{"compound": "CuCsO", "space_group": "No. 63", "method": "r2SCAN+U", "E_form [eV/atom]": -1.13}
{"compound": "SnFeLaSrO6", "space_group": "No. 7", "method": "r2SCAN+U", "E_form [eV/atom]": -2.69}
{"compound": "Ga4CaBaO8", "space_group": "No. 162", "method": "r2SCAN", "E_form [eV/atom]": -2.45}
{"compound": "Ga2Ca3Ge2SiO12", "space_group": "No. 142", "method": "HSE06", "E_form [eV/atom]": -2.47}
{"compound": "Nb3SiC", "space_group": "No. 63", "method": "r2SCAN", "E_form [eV/atom]": -0.71}
{"compound": "zinc-blende MgSe", "space_group": "No. 216", "method": "r2SCAN", "E_form [eV/atom]": -1.47, "measured": "MgSe (phase not stated): formation enthalpy = -65.2 kcal/mol (298 K)"}
{"compound": "RbAu3Ga2", "space_group": "Pnma", "method": "r2SCAN", "E_form [eV/atom]": -0.36}
{"compound": "SnB2O3F2", "space_group": "No. 157", "method": "rev-vdW-DF2", "E_form [eV/atom]": -2.47}
{"compound": "ScZnKTe3", "space_group": "No. 63", "method": "r2SCAN+rVV10", "E_form [eV/atom]": -1.16}
{"compound": "BaZn2(PO4)2", "space_group": "P21/c", "method": "r2SCAN", "E_form [eV/atom]": -2.51}
{"compound": "Zn4OS3", "space_group": "No. 215", "method": "HSE06", "E_form [eV/atom]": -1.03}
{"compound": "TeO3", "space_group": "No. 167", "method": "rev-vdW-DF2", "E_form [eV/atom]": -0.90, "measured": "formation enthalpy = -348 kJ/mol (298 K)"}
{"compound": "ordered GaSb0.5P0.5", "space_group": "No. 122", "method": "r2SCAN", "E_form [eV/atom]": -0.34}
{"compound": "GaPd2Pr", "space_group": "No. 62", "method": "r2SCAN", "E_form [eV/atom]": -0.87}
{"compound": "Al4V2Zr", "space_group": "No. 139", "method": "r2SCAN", "E_form [eV/atom]": -0.48}
{"compound": "SiSe", "space_group": "Cmc21", "method": "r2SCAN+D4", "E_form [eV/atom]": -0.34}
{"compound": "Ti4N3", "space_group": "Pm-3m", "method": "r2SCAN", "E_form [eV/atom]": -1.66}
{"compound": "Mg9Ag11In4", "space_group": "Cmmm", "method": "r2SCAN", "E_form [eV/atom]": -0.15}
{"compound": "TiNbC2", "space_group": "R-3m", "method": "r2SCAN", "E_form [eV/atom]": -0.84}
{"compound": "pavonite (Bi3AgS5)", "method": "r2SCAN+rVV10", "E_form [eV/atom]": -0.40, "measured": "formation enthalpy = -0.3724 eV/atom (298 K, EMF)"}
{"compound": "Bi2SnTe4", "space_group": "R-3m", "method": "r2SCAN+rVV10", "E_form [eV/atom]": -0.28, "measured": "formation enthalpy = -170.5 kJ/mol (298 K, EMF)"}
{"compound": "YbF2", "space_group": "P42/mnm", "method": "r2SCAN", "E_form [eV/atom]": -3.92, "measured": "YbF2 (Fm-3m): formation enthalpy = -1184 kJ/mol (298 K)"}
{"compound": "HgZnS2", "space_group": "R3m", "method": "HSE06", "E_form [eV/atom]": -0.58}
{"compound": "MgHgZn2S4", "space_group": "I-4", "method": "HSE06", "E_form [eV/atom]": -0.93}
{"compound": "Na2CuFeO4", "space_group": "P2/m", "method": "HSE06", "E_form [eV/atom]": -1.27}
{"compound": "ZnNa4P2", "space_group": "No. 166", "method": "r2SCAN+rVV10", "E_form [eV/atom]": -0.49}
{"compound": "La6P5", "space_group": "No. 12", "method": "r2SCAN", "E_form [eV/atom]": -1.67}
{"compound": "Cd3Ag4Li4", "space_group": "No. 71", "method": "r2SCAN", "E_form [eV/atom]": -0.18}
{"compound": "SrTe3O8", "space_group": "No. 15", "method": "HSE06", "E_form [eV/atom]": -1.39}
{"compound": "SbO(PO4)", "space_group": "C2/c", "method": "HSE06", "E_form [eV/atom]": -1.83}
{"compound": "NiFe2Ti3P6O24", "space_group": "No. 146", "method": "r2SCAN+U", "E_form [eV/atom]": -2.56}
{"compound": "Al2Y", "space_group": "No. 227", "method": "r2SCAN", "E_form [eV/atom]": -0.58, "measured": "formation enthalpy = -151 kJ/mol (298 K)"}